Simulation summary

Within r²SCAN+rVV10, Nd$_{4}$SbTe$_{3}$ (space group I4/mmm, #139) is found to have a cell volume per atom of 32.0 Å^3/atom.
orthorhombic magnesium silicon nitride (space group Pna2$_{1}$, #33) was studied in strained cells' stresses (r²SCAN+rVV10), where its longitudinal elastic constant supplied to AMSET equals 339 GPa.
Within r²SCAN+rVV10, In$_{5}$As$_{3}$S$_{3}$ (space group Cm, #8) is found to have a bulk modulus B$_{0}$ of 39 GPa.
The (20-1) surface of AgPtO2 (space group P2/m) was studied in r²SCAN (remark: may be polar), where its E$_{surf}$ equals 0.96 J/m2.
Within r²SCAN+rVV10, BaGeTeO$_{6}$ (space group P312, #149) is found to have a formation energy from the elements of -2.02 eV atom⁻¹.
HgBeTe₂ (space group I-42d) was studied in r²SCAN, where its formation energy from the elements equals -0.31 eV atom⁻¹.
Sr3Sn2O7 (space group Cmc21) was studied in r²SCAN, where its shear modulus equals 65 GPa and its Young's modulus equals 169 GPa.
The (001) surface of TaNb4Ge3 (space group I4/mcm) was studied in r²SCAN, where its vacuum work function equals 3.83 eV.